crystal  symmetry  case  functional  remark  result
BaV3O8  P2_1/m, no. 11  -  hybrid DFT (HSE06)  -  atomic volume 14 A^3/atom
Si2Se  Cmcm, no. 63  -  r2SCANh  -  theoretical Eg 0.6 eV
Ba2PCl  R-3m, no. 166  -  diffusion Monte Carlo on cohesion (with LDA's fixed nodes, against r2SCAN)  -  change in cohesive energy on going from DFT to diffusion QMC -0.12 eV per atom
Ca4AsCl5  C2/m  -  AFQMC on cohesion (against r2SCAN)  -  auxiliary-field quantum Monte Carlo correction to the cohesive energy -0.10 eV per atom
ScZr2N2  Immm, no. 71  -  DFT (r2SCAN)  -  atomic volume 15 A^3/atom
Ti3NbAl2(11-20) slab  P-3m1, no. 164  -  DFT (r2SCAN)  -  E_surf 2.1 J/m²
LiIr2Si  Fm-3m, no. 225  -  DFT (r2SCAN)  -  formation energy per atom -0.7 eV per atom
Ti3ZnN  Pm-3m, no. 221  -  DFT (r2SCAN)  -  D_calc 5.43 g cm⁻³; formation energy ΔEcp relative to the most competing phases 23 meV per atom; cohesive energy 5.04 eV per atom; electronic density of states at the Fermi level N(EF) 0.61 per eV per atom
La2NiCu3  Pmm2, no. 25  -  r2SCAN+DMFT at 600 K with a fixed double counting  -  relative DMFT spectral weight of the magnetic ions at the poorer gap edge (taken as 0 for no gap or a gap set by a wide band) 0.00 %
CuHgTe2(100) slab  I-42d, no. 122  -  r2SCAN+rVV10  -  work function φ 5.0 eV
Li2BaSiTe4  I-42m, no. 121  -  r2SCAN+rVV10  -  shear elastic modulus 16 GPa; modulus of elasticity in tension 40 GPa
Zr3ZnS  Cmcm  (131) surface  DFT (r2SCAN)  -  E_surf 1.5 J/m²
TaFeGe  Pnma  (112) surface  DFT (r2SCAN)  -  work function φ 4.5 eV
Ba3AlF9(102) slab  Pnma, no. 62  -  DFT (r2SCAN)  -  E_surf 0.5 J/m²
Mn2Fe5Al  I4/mmm, no. 139  -  DFT (r2SCAN)  -  maximum local moment m_max 3.53 μB; spontaneous magnetization 1.45 T; magnitude of the spin polarisation of the Fermi-level density of states 45 %; energy of the lowest non-ferromagnetic order relative to the ferromagnetic state -69 meV per magnetic atom
Nb3Te2  I4/mmm, no. 139  -  r2SCAN+rVV10  -  B0 65 GPa
Ag2SiS3  Cmc2_1, no. 36  gap: HSE06, wavelength: 589, thickness: 500  r2SCAN with independent particles and HSE06's gap, where absorption reaches 1 per μm  by direct transitions alone, 0.50 eV above the indirect gap  threshold energy hν for an absorption coefficient of 1 per micron 2.85 eV
ThHg2Sn  I4/mmm, no. 139  -  DFT (r2SCAN)  -  shear elastic modulus 21 GPa; modulus of elasticity in tension 57 GPa
Mn3CoP4  Pm  -  DFT (r2SCAN)  -  atomic volume 12 A^3/atom
Mg3Rh4Pb  R-3m, no. 166  -  DFT (r2SCAN)  -  atomic volume 16 A^3/atom
TiReSi  P-62m, no. 189  -  DFT (r2SCAN)  -  atomic volume 14 A^3/atom
CoPb2  I4/mcm, no. 140  -  DFT (r2SCAN)  -  B0 53 GPa
YFe2Ga  Pmma  -  DFT (r2SCAN)  -  theoretical Eg 0.0 eV
YNiSn  Pnma, no. 62  -  PBEsol+DMFT at 600 K with a fixed double counting  -  relative DMFT spectral weight of the magnetic ions at the poorer gap edge (taken as 0 for no gap or a gap set by a wide band) 0.00 %